GaSe2, iodine dopant on a selenium site (2-fold site) in a sheet, 1 in 48 by vdW-DF => CBM depth below vacuum 4.3 eV